First-principles data

1. WMoSTe$_3$ (No. 6), Br atom occupying a Te lattice site (site 3 of 6), 1 of 12 replaced: rVV10 density of states within about 0.4 eV of the Fermi energy 0.363 states/eV per atom
2. Ca2RuSi2 (C2/m): r²SCAN shortest nearest-neighbor distance 2.363 Å